At the hybrid DFT (HSE06) level, L12 Fe₃Pt (Pm3̄m, no. 221) (remark: doubtful: the run may have ended in a false, metastable or unconverged electronic or spin state) shows a DOS near EF (about ±0.4 eV) of 0.633 states/eV per atom, a near-EF spin polarization of -73.21 % and a highest zone-center phonon frequency of the computed cell of 246.2 cm⁻¹.
According to r2SCAN+SOC, Ta4W (R-3m) (-1.5% uniaxial strain along [11-20]) has a DOS near EF (about ±0.2 eV) of 1.039 states/eV per atom, a strain energy of 2.319 meV/atom and a uniaxial stress (tension positive) of -2.977 GPa.
At the DFT (r2SCAN) level, RbAsCl3F (P1) shows a V/N of 29.9 Å³/atom.
At the hybrid DFT (HSE06) level, Mg₃Mn₃Se₄Te₂ (P3m1, no. 156) (+1% isotropic strain within the (0001) plane) (remark: not the ground state) shows a minimum optical phonon frequency ω_min at the Γ point (imaginary modes negative) of 24.74 cm⁻¹.
According to vdW-DF3-opt1, Ag₃S₃SeV (R3m, no. 160) (remark: doubtful) has a CBM effective mass of 4.21 m_0.
According to DFT-PBEsol, TiRu₂Ni intermetallic (P4/mmm, no. 123) has a ΔEf of -0.30 eV atom⁻¹.
According to DD-r2SCANH+SOC, the barium aluminum niobium oxide Ba₂AlNbO₆ (Fm3̄m, no. 225) has a computed band-gap energy of 5.34 eV.
At the vdW-DF-C09 level, Sc2RuNi (Fm-3m) shows an elastic tensor component C44 of 67.45 GPa, a Poisson's ratio (Hill) of 0.306, an isotropic aggregate VP of 5.900 km s⁻¹, a transverse wave speed cT in a polycrystalline solid of 3.118 km s⁻¹ and a Debye temperature from elastic constants of 416.2 K.
According to PET-OMat-S (machine-learned potential), the gold indium bismuth antimonide Au₂In₂BiSb (P4̄m2, no. 115) (+3% isotropic strain within the (001) plane) has a V/N of 27.1 Å³/atom.
According to DFT (r2SCAN), the zirconium aluminum carbide Zr₅AlC₂ (P6̄m2, no. 187) has a phonon-induced electrical resistivity parallel to the basal plane at 300 K of 40.32 micro-ohm cm, a c-axis resistivity due to electron-phonon scattering at 300 K of 251.2 micro-ohm cm, an electron-phonon coupling parameter of 0.850 and an electronic mean free path at T = 300 K of 5.260 nm.
At the hybrid DFT (HSE06) level, PS₄Zn₂ (I4̄2m, no. 121) shows a computed band-gap energy of 0.00 eV.
At the hybrid DFT (HSE06) level, the lead tin sulfide Pb₅SnS₆ (C2/m, no. 12) shows a ΔEf of -0.53 eV atom⁻¹.
According to DFT (LDA), the magnesium mercury sulfide MgHgS₂ (R3̄m, no. 166) (remark: without LO-TO splitting) has a maximum zone-center phonon frequency (no LO-TO splitting) of 390 cm⁻¹.
At the rev-vdW-DF2 level, Ag₂BaHfS₂Se₂ (C2, no. 5) shows a ΔEf of -1.13 eV atom⁻¹.
At the DFT (r2SCAN) level, SnGe3Si6 (I-4m2) (-3% uniaxial strain along [110]) shows a computed band-gap energy of 0.20 eV.
According to r2SCANh, the sodium osmium fluoride NaOsF₆ (R3̄, no. 148) has a V/N of 13.1 Å³/atom.
At the DFT-PBEsol level, Hg₅MgSe₄Te₂ (P31m, no. 157) shows a minimum optical phonon frequency ω_min at the Γ point (imaginary modes negative) of 19.45 cm⁻¹, an average lattice thermal conductivity at 300 K of 0.482 W/(m·K), a lattice thermal conductivity κ⊥ (normal to c) at 300 K of 0.454 W/(m·K) and a direction-averaged lattice contribution to the thermal conductivity at 300 K with every element isotopically pure of 0.482 W/(m·K).
At the HSEsol level, wurtzite CdSe shows a computed band-gap energy of 1.49 eV. Experimentally, it has a band gap of 1.74 eV (α, 298 K).
At the MS0 level, the indium aluminum phosphide InAl₂P₃ (Immm, no. 71) shows a DOS near EF (about ±0.2 eV) of 0.386 states/eV per atom.
According to BEEF-vdW, AsF₆Tl (R3̄, no. 148) (+1.5% isotropic strain within the (112̄0) plane) has a strain energy of 0.096 meV/atom and a direction-averaged in-plane stress σip (positive for tension) of 0.398 GPa.
According to LAK, Pd8Au2AlIn (P-1) (remark: doubtful: it includes the strain energy of another functional's geometry) has a ΔEf of -0.31 eV atom⁻¹.
According to r2SCAN0, Al₂Mg₂S₂Se₃ (P3̄m1, no. 164) has a computed band-gap energy of 3.44 eV.
According to WC, the zirconium nitride Zr₄N₃ (I4/mmm, no. 139) has a computed band-gap energy of 0.00 eV.
At the DFT (LDA) level, Mg2ZnBe3As3H3 (R3) shows a DOS near EF (about ±0.4 eV) of 0.127 states/eV per atom.